At the PBEsol on HSE06 geometries level, S on O's site next to a vacancy of Hf in monoclinic HfO2 (P21/c) (charge -1, spin 1/2, on the O site with 3 Hf at a mean 2.08 Å, about C1 symmetry, nucleus: Hf with 6 O at 1.96 to 2.24 Å and 1 S at 2.77 Å, 2.77 Å from the atom with the most spin) (remark: this charge is never the stable one; the isotropic part lacks core polarization) shows an isotropic component of the ¹⁷⁷Hf hyperfine tensor of 6.97 MHz and a ¹⁷⁷Hf dipolar HFC A_dip (A∥ = A_iso + 2A_dip) of 0.64 MHz.